Calculated properties

DFT (r2SCAN) gives BaRu on amorphous ZrO2 (remark: a learned potential made the glass) a vacuum work function of the separated metal slab of 2.36 eV and a work of adhesion W_ad for rigid separation of 2.19 J m⁻².